AgTe$_{3}$ (space group Im-3m, no. 229) / revPBE+D3(BJ) / bulk modulus: 63 GPa